Crystal, Symmetry, Case, Functional, Remark, Result
amorphous HfO2 sandwiched between W(110) electrodes with 6.2 additional O atoms/nm², -, "W atom (bonded to 1 N at 2.08 Å, 1 O at 2.37 Å and 6 W at 2.65 to 3.23 Å; bonded to the added N; in the electrode's outer plane) at N on O's site (1.3 Å outside the electrode's outer plane) in a stack", r2SCAN ΔSCF, "atoms' shifts narrowly missed their lab check; one small model of the interface; the stack has a lower, rebuilt form", "W 4f7/2 BE (vs. E_F, calibrated to one measured line) 31.35 eV; ΔE_B(W 4f) relative to the electrode-interior average without the defect 0.27 eV"
wurtzite gallium mononitride, #186, "Zn_{i} center, charge state q = 0", PBEsol (partly with r2SCAN force constants) + T-matrix, not checked against measurements, "frequency of the lowest phonon-scattering resonance, sharp or broad, determined from scattering phase shifts 2.8 THz"
3C-carborundum, #216, "Mo_{i} center, in the lowest-energy configuration along its migration path", HSE06, not checked against measurements, "lowest principal value of the force dipole tensor at defect charge q = +1, Fermi level at the top of the valence band (positive when it dilates the crystal) 22.0 eV; P_2 (principal elastic dipole components ordered P_1 ≤ P_2 ≤ P_3, positive = expansive), q = +1, E_F = E_VBM 23.6 eV; most positive principal value of the elastic dipole tensor for charge state +1, Fermi level pinned at the VBM (positive for an expansive defect) 30.8 eV"
titanium, #194, "free-standing [0001] nanowire (d = 0.44 nm), 4-atom repeat unit", PBEsol on rescaled r2SCAN geometries, a lower magnetic state may have been missed, maximum atomic magnetic moment 0.48 Bohr magnetons; minimum atomic magnetic moment m_min (negative when opposite to the largest moment) 0.07 Bohr magnetons; summed site magnetic moments Σm_i per 4-atom cell 1.51 Bohr magnetons
"Si0.5Ge0.5(100)-(2×1), with one Cl on each dimer atom", -, "etch step H(g) → H (on the site's own Ge), with the surface's Ge-Si and Ge-Cl parted, and Si-Cl formed (the first reaction of H• near the Ge-Si back bond of (*Si)GeCl3; once the site has reacted with 2 Cl2), at a site where one Ge atom starts bonded to Cl at 2.17, Cl at 2.17, Cl at 2.17, Si at 2.52 Å, 1.22 nm² cell", transition-state theory on rev-vdW-DF2//r2SCAN+rVV10, r2SCAN+rVV10 missed its lab check on barriers; another bond may react more easily; includes the strain of a crowded layer; one random arrangement of the alloy; semilocal DFT tends to lower or remove radicals' barriers; the path was followed in a higher electronic state, "log10 of the rate in s⁻¹ at which a free site reacts over the barrier with the gas at 1 Torr, 25 °C 2.8; log10 of the rate in s⁻¹ at which a free site reacts over the barrier with the gas at 1 Torr, 250 °C 3.7; log10 of the rate in s⁻¹ at which a free site reacts over the barrier with the gas at 1 Torr, 600 °C 4.3"
amorphous phase of In-Ga-Zn-O with 1:4:1 cation stoichiometry, -, "O atom (of a hydroxyl; neighbours Ga at 2.02 Å (which has 5 O), In at 2.17 Å (6 O), Zn at 2.23 Å (4 O); H at 0.969 Å; 0.97 Å from the defect) at interstitial H (charge -1; as a hydroxyl; nearest metals Ga at 2.5 Å, Zn at 2.7 Å, In at 2.7 Å, Ga at 3.0 Å and In at 3.0 Å)", r2SCAN, "such values missed their lab check; a learned potential made the glass; it may ionize in a larger cell; metals trap two of the electrons, and in HSE06 such forms are almost never as stable as charge +1; includes a lasting rearrangement of the glass", C_Q(¹⁷O) -6.33 MHz; EFG asymmetry parameter η 0.25
near-interfacial interstitial C in a stack of nitrided SiO2 on the polar faces of 4H-SiC, -, "1.8 Å into the amorphous SiO2 from interface 1, the Si face, (0001), of 4H-SiC against nitrided SiO2, bonded to 1 C + 1 H at charge +2, bonded to 1 C + 2 Si at charge -2", r2SCAN, one site in one model; one charge is only metastable; the defect moves or rebonds away from this site; the same calculation in HSE06 missed its lab check, 0/-1 CTL referenced to the 4H-SiC VBM 2.88 eV
amorphous phase of In-Ga-Zn-O with 4:1:1 cation stoichiometry, -, "O atom (neighbours In at 2.09 Å (which has 4 O), In at 2.17 Å (6 O), In at 2.19 Å (5 O), In at 2.27 Å (6 O)), no defects, quench #7, broadening = 1 eV, energy calibrated to expt. ZnO peak", r2SCAN with half a core hole, not checked against measurements; a learned potential made the glass, O K-edge XAS peak cross-section (1st of 3 peaks) 1.00 Mb; O K-edge XAS intensity at the top of peak 2 of 3 (as a cross section) 0.85 Mb; oxygen K-edge X-ray absorption cross section at peak 3 of 3 0.95 Mb
NiSi, Pnma, interstitial Be, r2SCAN, not checked against measurements, E_sol(Be) vs. bulk Be 1.04 eV
isolated Rh adatom on Re(0001), -, -, PBEsol, the same calculation in r2SCAN+rVV10 missed its lab check on barriers, adatom migration barrier for hopping in the most favourable direction 0.590 eV
inward diffusion of O at the Mo/Si-terminated tetragonal MoSi2(110) surface, -, "9.3 at./nm² of adsorbed O (5 per simulation cell), surface-to-subsurface migration of the weakest-bound atom between its most stable sites, final depth up to 2.15 Å, others as surface spectators", rev-vdW-DF2 + harmonic transition-state theory, "not checked against measurements; a whole plane shifted sideways, so it may depend on the slab's size; the highest saddle may be that of a move along the surface; the saddle leads to a state with a displaced host atom; the saddle leads to a state with another adatom moved", decimal logarithm of the rate constant k in reciprocal seconds at 200 °C 0.1; decimal logarithm of the rate constant k in reciprocal seconds at 300 °C 2.4; decimal logarithm of the rate constant k in reciprocal seconds at 400 °C 4.0
V_O defect in the interface region of a-La2O3 on a-SiO2, -, "interface 1, depth 3.1 Å into a-La2O3, 4 lanthanum neighbors", HSE06, one site in one model; one charge is only metastable; the glass itself may hold the carrier; not converged with the cell's size; a charge may be bound only by the small cell; this method missed its lab check, "trap energy E_T − E_V for the -1/-2 transition, with respect to the a-La2O3 valence band 4.78 eV; energy from the -1/-2 transition level up to the amorphous La2O3 CBM -0.06 eV; trap energy E_T − E_V for the -1/-2 transition, with respect to the a-SiO2 valence band 6.89 eV; energy from the -1/-2 transition level up to the amorphous SiO2 CBM 0.58 eV"
fluorinated m-HfO2(-111) slab with 18.3 F atoms per nm² of surface, -, "surface Hf atom (bonded to 4 F and 4 O; 2.2 Å below the adsorbate-free surface's top heavy atom) beside intact adsorbed ClF3, θ = 0.76 nm⁻²", HSE06 ΔSCF on r2SCAN+rVV10 geometries, "its lab check passed, but had no case like this; the surface is metastable, as it has a lower form; partly dissociated, with a bond stretched by over 18%; its calibration, in a metal, may not carry over; a bond of the surface opens; less sure for a transition metal in a compound", "Hf 4f7/2 binding energy (referenced to the vacuum level of the adsorbate-free surface, calibrated to one measured line) 24.89 eV"
HfZrO4, Pc, "La on Hf's site next to a vacancy of O, an ordered alloy, in its lowest form at each charge", HSE06, the supercell may bias an open shell's anisotropy; not checked against measurements, "(0/-1) charge transition level above the VBM at -1.5% hydrostatic volume change 4.562 eV; (0/-1) charge transition level above the VBM at +1.5% hydrostatic volume change 4.518 eV; CTL (0/-1) referenced to the valence band edge, -2% in-plane biaxial strain on (001) 4.590 eV; CTL (0/-1) referenced to the valence band edge, +2% in-plane biaxial strain on (001) 4.506 eV; thermodynamic transition level ε(0/-1) relative to the valence band maximum, uniaxial stress along [100] giving -1% strain 4.514 eV; thermodynamic transition level ε(0/-1) relative to the valence band maximum, uniaxial stress along [100] giving +1% strain 4.559 eV"
a Si dangling bond (backed by three O) near the interface of SiO2 on Si0.75Ge0.25(001) strained to Si, -, "3.6 Å into the amorphous SiO2 from interface 2, total charge 0, reaction: Si-H + H2S → Si-SH + H2", RPBE + transition-state theory with a kT/h prefactor, one path at one site in one model; not checked against measurements, log10 of the forward rate constant (s⁻¹) from the ZPE-corrected barrier at 125 °C -5.6; log10 of the forward rate constant (s⁻¹) from the ZPE-corrected barrier at 400 °C 2.2
"H-covered Si(001)-2×1, strained by +1.5% in its plane", -, "neutral Sb atom on Si's site, 2.44 nm² cell", rev-vdW-DF2//r2SCAN+rVV10, "r2SCAN+rVV10 missed its lab check; a state is metallic, and so sensitive to the k-mesh", "segregation energy from the ninth atomic layer to the top atomic layer (negative if favourable) 0.26 eV; E_seg(9→2), negative if favourable -0.11 eV; segregation energy, ninth to third atomic layer between the dimer rows, negative values favorable -0.11 eV; surface segregation energy from the 9th to the 3rd atomic layer (below a dimer row), negative if favored 0.05 eV; segregation energy from the ninth atomic layer to the fourth atomic layer (between the dimer rows), negative if favorable -0.09 eV; E_seg from layer 9 to layer 4 under a dimer row, negative if favourable 0.09 eV"